DFT results

Formula & Space group & System & Functional & Remark & Result \\
\hline
2H-MoS$_{2}$ & P6$_{3}$/mmc & H at an interstitial site adjacent to a S monovacancy & r2SCAN & - & (+/0) donor level above the valence band -0.01 eV; (0/−) acceptor level above the valence band 0.50 eV \\
Ag$_{2}$CdGeTe$_{3}$Se & Cm & In-for-Cd substitution, in the growth limit that most favours this defect & r²SCAN+rVV10 with HSE06 band edges & - & energy of formation for net charge +1 with the electron chemical potential at the VBM 0.09 eV; energy of formation for net charge 0 with the electron chemical potential at the VBM 0.72 eV; energy of formation for net charge -1 with the electron chemical potential at the VBM 1.93 eV \\
Gd2S3-type Y2O3 & Pnma & N on O's site, site 4c at 0.13 0.25 0.78 & HSE06 & further charges may be stable & (3+/2+) triple donor level above the valence band 0.70 eV; (3+/2+) triple donor level below the conduction band 3.57 eV; (2+/+) double donor level above the valence band 1.21 eV; (2+/+) double donor level below the conduction band 3.06 eV; (+/−) transition level above the valence band 2.03 eV; (+/−) transition level below the conduction band 2.24 eV \\
C & - & $\mathrm{H_{i}}$ migration, diamond-cubic, 1+ charge state & HSE06 & - & 3D migration barrier 0.15 eV \\
Sr2SnS4 & Ama2 & La on Sr's site, site 4a at 0 0 0, in the growth that favours it most & r²SCAN+rVV10 with HSE06 band edges & further charges may be stable & ΔH$_{f}$ (E$_{F}$ = E$_{VBM}$ + E$_{g}$/2) 0.22 eV \\
TiNiCuIn & F-43m & (110) surface, ending in TiNiCuIn over TiNiCuIn & r2SCAN & - & workfunction 4.42 eV \\
α-Al2O3 & R-3c & Ge on Al's site next to Hf on Al's site & r2SCAN & - & metastable (2+/+) double donor level above the valence band 4.35 eV; metastable (+/0) donor level above the valence band 3.44 eV \\
Si & - & $\mathrm{Pt_{i}}$ migration, neutral charge state & r2SCAN & - & 3D migration barrier 0.27 eV \\